formula, symmetry, system, theory, remark, result
α-cristobalite SiO2(101) surface with 4.9 single silanol groups per nm², -, "band of the bend of OH bonded to Si (mixed with the Si-O stretch of OH bonded to Si; the lower in wavenumber of 2 such; one mode per cell) at the reacting site before the step O-SiMe3* + AlMe2(OiPr) → O-AlMe(OiPr)* + SiMe4 (earlier: SiMe3(NMe2) binds at O-H and loses NMe2 as HNMe2), slab model with a cell area of 1.6 nm²", r²SCAN+rVV10, -, participation of the named motion in the band 37 %
monoclinic HfO2, P21/c, "Ca on Hf's site next to W on Hf's site, charge -1, spin 1/2, about C1 symmetry, nucleus: Ca with 7 O at 2.20 to 2.41 Å, part of the defect, 3.28 Å from the atom with the most spin", DD-PBE0 on HSE06 geometries, the isotropic part lacks core polarization, isotropic ⁴³Ca hyperfine coupling a -2.28 MHz; anisotropic ⁴³Ca hyperfine constant b (A∥ = a + 2b) -0.27 MHz
bare (111)-oriented aluminum surface, -, "ordered monolayer of the carboxylic acid C12H24O2 (R-COOH → RCOO* + ½ H2, R = undecyl), 4.15 molecules/nm², 2 per cell", optB88-vdW on rev-vdW-DF2 geometries, not checked against measurements; noisy by about 0.05 eV, surface work function prior to functionalisation 4.21 eV
hydroxylated α-Al2O3(0001) (15.3 bridging OH/nm²), -, "band of the bend of OH bonded to two Al and Ru (mixed with the bend of OH bonded to two Al; the 3rd highest in wavenumber of 3 such; 2 modes per cell) at the reacting site after the step O-H* + RuCp2 → O-Ru(C5H5)* + CpH, slab model with a cell area of 1.4 nm²", r²SCAN+rVV10, not checked against measurements; the product may have lower forms, IR intensity per cell with the field normal to the surface 37 km/mol
"Br-doped ZnTe (F-43m, 6.25% of Te sites substituted, 1.1×10²¹ cm⁻³)", -, "periodically arranged neutral impurities, cell dimensions from r2SCAN+rVV10 for the undoped crystal, no spin-orbit interaction", r2SCAN, not checked against measurements, free-electron count per dopant 1
surface dissociation of Al(C2H5)(dmap)* into Al(C2H5)* and dmap* on Al-terminated NiAl(100), -, dmap: 1-dimethylamino-2-propoxide, optB88-vdW//rev-vdW-DF2, this method puts whole depositions too far uphill, ΔE_rxn (species adsorbed separately) -0.32 eV
SiCl(CH3)3 + HI → SiClI(CH3)2 + CH4 (gas-phase protonolysis), -, -, transition-state theory with Eckart tunneling on ωB97M-V//ωB97X-D3(BJ), this method missed its lab check on rates, common logarithm of the limiting high-pressure reaction probability per collision at 100 °C -24.9; common logarithm of the limiting high-pressure reaction probability per collision at 200 °C -20.5; common logarithm of the limiting high-pressure reaction probability per collision at 300 °C -17.6; common logarithm of the limiting high-pressure reaction probability per collision at 400 °C -15.6
the gas-phase dissociative ionization e⁻ + Hf(OMe)4(py) → Hf(OMe)3(py)⁺ + OCH3 + 2 e⁻, -, py: pyridine, PBE0-D3(BJ)//ωB97X-D3(BJ), not checked against measurements, thermodynamic threshold energy at 0 K 8.64 eV
a-Al2O3 on a-InGaZn4O7, -, O atom (bonded to 3 Al at 1.82 to 1.88 Å and 1 Zn at 2.23 Å; 4.6 Å from the defect's centre; 0.2 Å into the amorphous Al2O3 from the interface) at an O vacancy (charge +2; 2.2 Å into the amorphous InGaZn4O7 from the interface) in a stack, HSE06, one small model of the interface, ground-state intrinsic atomic orbital (IAO) charge on the oxygen atom -0.94 e
polar orthorhombic (Pca21) HfO2 with Ti on 12.5% of the cation sites, -, "(001) film at +2% biaxial strain, one quasi-random Hf28Ti4O64 cell, uniform polarization reversal with oxygen crossing the cation planes, through Pbcm", PBEsol, the same calculation in r2SCAN+rVV10 missed its lab check; real films switch at far lower fields, "homogeneous-switching coercive field from the path's steepest slope, forward 15.5 MV/cm; backward intrinsic coercive field (maximum-slope estimate from the switching path) 15.4 MV/cm"
MoCp(CO)2(NO) adsorbed on Mo(321) precovered with 10.8 NH per nm², -, periodic surface cell of 1.67 square nanometres, r²SCAN+rVV10//rev-vdW-DF2, the same calculation in rev-vdW-DF2 missed its lab check on clean surfaces; the surface itself rearranges; an adsorbed state may be short-lived; it may split as it lands; it binds differently on the clean surface, change in adsorption energy relative to the clean surface (positive = weaker binding) 5.03 eV
cubic boron arsenide, -, "Si-As pair (Si_{B}–As_{B}), lowest-energy structure taken separately for each charge", r2SCAN, not checked against measurements, transition level ε(0/-) measured from the VBM 1.26 eV; pressure coefficient of the (0/-1) transition level relative to the valence band maximum -1 meV/GPa; linear pressure coefficient of E_CBM − ε(0/-1) -6 meV/GPa
interstitial H in amorphous In2O3 (in cells of 150 atoms), -, mean over sites, HISS, a learned potential made the glass; not checked against measurements, "lowest single-hop oxygen-to-oxygen proton migration barrier, charge +1 0.85 eV"
an O vacancy near the interface of amorphous Al2O3 on SnO(001), -, "1.7 Å into the amorphous Al2O3 from interface 1, total charge 0, reaction: the O vacancy + H2 → 2 H on its cations", r²SCAN+rVV10 + transition-state theory with a kT/h prefactor, one path at one site in one model; not checked against measurements, "log10(k_forward [s⁻¹]), ZPE included, at 125 °C 3.8; log10(k_forward [s⁻¹]), ZPE included, at 400 °C 7.7; log10 of the ZPE-corrected reverse rate constant in s⁻¹ at 125 °C -5.6; log10 of the ZPE-corrected reverse rate constant in s⁻¹ at 400 °C 2.2"
amorphous In-Zn oxide (In:Zn = 1:1), -, "O atom (neighbours In at 2.03 Å (which has 4 O), In at 2.23 Å (5 O), In at 2.30 Å (6 O), In at 2.32 Å (6 O)), defect-free, quenched sample 6, 1 eV broadening, energy scale calibrated to ZnO's measured peak", r²SCAN with half a core hole, such values missed their lab check; a learned potential made the glass, O K-edge NEXAFS peak position (5th of 5) 544.0 eV
AlSb, F-43m, "interstitial Fe, neutral, 2 unpaired electrons, 1e20 defects/cm³", PBEsol (partly with r²SCAN force constants) + T-matrix and Boltzmann transport, the same calculation in r2SCAN missed its lab check; leaves out scattering by the defect's spin or reorientation, lattice thermal conductivity at 300 K with a boundary scattering length of 20 nm 4.09 W m⁻¹ K⁻¹; lattice thermal conductivity at 300 K with a boundary scattering length of 100 nm 8.32 W m⁻¹ K⁻¹; lattice thermal conductivity at 300 K with a boundary scattering length of 1000 nm 15.3 W m⁻¹ K⁻¹
TiSi2, Cmcm, "free-standing 1.04 nm diameter [100] nanowire, 21 atoms per repeat, as Ti7Si14, 300 K, current along the wire", RPBE on rescaled r²SCAN geometries, not checked against measurements, "ballistic conductance 5.62 G₀; ballistic conductance per unit area 0.506 ×10¹⁵ S/m²; ballistic conductance per unit area relative to bulk 1.42; conductivity ratio σ/σ_bulk assuming equal, constant relaxation times 1.15"
the aqueous oxidation of the Si-Si bond of SiH(OSiH3)(SiH3)-SiH3 (a cluster model of silicon's native oxide) by H2O2 with HF, -, "3 further explicit waters, etchant at 1 mol/L, its parts already together, multistep oxidation", r²SCAN-D4/SMD//B3LYP-D4, "this method missed its lab check; in ωB97M-V/SMD it lies below a neighboring minimum, so is no barrier from that side", "ΔG_TS1 vs. isolated reactants (Si–O bond making plus 2 H transfers, T = 25 °C) 63.8 kJ mol⁻¹"
wurtzite GaN, P63mc, "Mn on Ga's site next to a vacancy of Ga, charge 0, spin 5/2, about Cs symmetry, nucleus: Ga with 4 N at 1.93 to 1.95 Å, 3.21 Å from the atom with the most spin, mean of 2 alike", DD-PBE0 on HSE06 geometries, may be spin-contaminated, ⁶⁹Ga nuclear quadrupole coupling eQV_zz/h 3.39 MHz; ∫(ρ↑ − ρ↓) dV over the atom's Voronoi cell 0.012 electrons
silicon, -, "Sn-S pair (Sn_{Si}–S_{Si}), lowest-energy structure taken separately for each charge", r2SCAN, -, "relaxation volume (charge state +1, electron reservoir at the VBM) 11.2 Å³; relaxation volume in charge state +1 with the Fermi level at the conduction band minimum 8.4 Å³; formation energy shift per percent of tensile biaxial (001) strain, q = +1, at EF = EV -86 meV/%; strain sensitivity of the defect formation energy under [110] uniaxial tensile stress, signed minimum over orientations (q = +1, Fermi level at VBM) -50 meV/%; strain coefficient of the formation energy (tension positive) for uniaxial loading along [110] with free lateral relaxation, most positive over orientations, charge +1, Fermi level at EV -30 meV/%"
a free-standing (100) film of 8 cation layers cut from tetragonal (P42/nmc) Hf0.5Zr0.5O2, -, "indexed on a 3.6 × 3.6 × 5.2 Å cell, Hf and Zr in alternate planes, with 3 NH3 taken up on each face per 37 Å² cell", one-shot HSE06 on r²SCAN+rVV10 orbitals and geometries, not checked against measurements, "specific surface energy (mean of both faces, relative to the crystal and free NH3 at 0 K) 0.35 J/m^2; E_rel w.r.t. monoclinic P21/c bulk and NH3(g) at 0 K 226.3 meV per cation; E(parent bulk) − E(monoclinic P21/c bulk) 125.5 meV per cation"
tetragonal (P42/nmc) HfO2 with Ce on 12.5% of the cation sites, -, "clamped to the polar phase's (001) plane at -2% biaxial strain, in its own lowest orientation, one quasi-random Hf28Ce4O64 cell", r2SCAN, "not checked against measurements; the tetragonal cell is distorted, and is tetragonal only on average; the cell is held, and may deform if free", average ion-clamped dielectric constant ε∞ 4.98
diamond-cubic Ge, Fd-3m, "Bi on Ge's site next to a vacancy of Ge, at the measured lattice, charge 0, spin 1/2, about Cs symmetry, nucleus: Ge with 4 Ge at 2.45 to 2.48 Å, 4.2 Å from the atom with the most spin, mean of 2 alike", r²SCAN on HSE06 geometries, "probably depends on the cell's size; sensitive to the k-mesh; rough, as it's sensitive to the k-mesh; the isotropic part lacks core polarization", isotropic hyperfine coupling A_iso of the ⁷³Ge nucleus -3.65 MHz; b(⁷³Ge) (hyperfine tensor with A∥ = a + 2b) -1.38 MHz
GB diffusion of Pd in the Σ5 (210)[001] symmetric tilt GB of fcc Cu, -, -, PBEsol, the same calculation in r2SCAN missed its lab check, solute segregation energy from the preferred site in bulk copper (negative for binding) -0.32 eV
"Co substitution at Mo paired with a neighbouring H adatom, free-standing 2D 2H-MoS2", -, -, dielectric-dependent range-separated hybrid r²SCAN, -, equilibrium charge state at midgap 0.00 e; most positive stable charge state 1 e; smallest stable q (signed) -1 e
reaction AlH(EtCp)* → Al(EtCp)* + H* on Al-terminated Ni2Al3(10-11), -, -, harmonic transition-state theory on rev-vdW-DF2, this method missed its lab check on barriers, "base-10 logarithm of the forward reaction rate constant in s⁻¹ at 200 °C 12.2; base-10 logarithm of the forward reaction rate constant in s⁻¹ at 300 °C 12.3; base-10 logarithm of the forward reaction rate constant in s⁻¹ at 400 °C 12.4; lg(k_rev/s⁻¹) at 300 °C, site-normalised, unit coverages 9.7"
Ta(CH3O)5 + N2H4 → Ta(NH2NH)(CH3O)4 + CH3OH (gas-phase protonolysis), -, -, ωB97M-V//ωB97X-D3(BJ), this method missed its lab check on transition metals' reaction enthalpies, heat of reaction ΔH at 298 K 32.3 kJ mol⁻¹; Gibbs free energy of reaction at 100 °C and 1 bar 39.7 kJ mol⁻¹; Gibbs free energy of reaction at 200 °C and 1 bar 40.9 kJ mol⁻¹; Gibbs free energy of reaction at 300 °C and 1 bar 41.9 kJ mol⁻¹; Gibbs free energy of reaction at 400 °C and 1 bar 42.7 kJ mol⁻¹
a Si dangling bond (backed by two Si and one O) near the interface of SiO2 on Si(001) (model 3), -, "0.7 Å into the Si from interface 2, total charge 0, reaction: Si-H + H′2 → Si-H′ + HH′", HSE06, one path at one site in one model; the products have a lower arrangement; this method missed its lab check, final-state energy minus the summed energies of the separate neutral passivated site and gas-phase H2 molecule 0.82 eV
"solution-phase oxidation by ClO⁻ of the Si–Si linkage in SiF3–SiH3 (a cluster mimicking silicon, with water as solvent)", -, "stepwise oxidative pathway, 1 M etchant, 3 added explicit waters", B3LYP-D4/C-PCM, "this method missed its lab check; only the oxidant's O transfer was searched, and its Cl transfer may be much faster", Gibbs energy change at 25 °C on going from the structure at the foot of the ωB97M-V barrier to the one at its top 58.1 kJ mol⁻¹
cleavage of RuCl4* into RuCl3* + Cl* on a RuAl(100) slab terminated by Al and pre-covered by 4.7 C2H5 per nm², -, periodic surface cell of 1.07 square nanometres, harmonic transition-state theory on optB88-vdW//rev-vdW-DF2, "the same calculation in rev-vdW-DF2 missed its lab check on clean surfaces' barriers; the layer rearranges into a higher form than its reference, and a lower one may exist; the barrier may be too high, as the path starts above the reactants' lowest state; may be too fast, as any rise to the separated fragments isn't counted", base-10 logarithm of the forward reaction rate constant in s⁻¹ at 200 °C 8.5; base-10 logarithm of the forward reaction rate constant in s⁻¹ at 300 °C 9.4; base-10 logarithm of the forward reaction rate constant in s⁻¹ at 400 °C 10.0
V_Si near the Si4O5N2/Si(001) interface, -, "3.4 Å into the Si from interface 1, at a site bonded to 4 Si", TASK, one site in one model; shallow levels aren't counted; a nearby site is lower; a lower state of another sort isn't counted; a broken-symmetry spin state, stable charge state q for EF = EV (Si) 0.00 e; stable charge state at the Si CBM -2 e
the product complex of the gas-phase protolysis Sc(N(CH3)2)3 + HBr → Sc(N(CH3)2)2Br + HN(CH3)2, -, singlet, PW6B95-D3(BJ)//ωB97X-D3(BJ), not checked against measurements, ΔH(298 K) relative to separated reactants -264.2 kJ mol⁻¹